{"formula": "Si8C7Ge", "sg": "Pm", "case": "-1.2% uniaxial strain along [001]", "xc": "r2SCAN", "a-axis length [Å]": 5.551, "cell length b [Å]": 3.141, "length of lattice vector c [Å]": 10.51, "crystallographic density Dx [g/cm^3]": 3.508, "nearest-neighbor distance averaged over all atoms [Å]": 1.900, "min. Ge–1NN distance [Å]": 2.175}
{"formula": "MgCuNF", "sg": "P3m1, no. 156", "xc": "PBE", "formation enthalpy [eV atom⁻¹]": -0.75}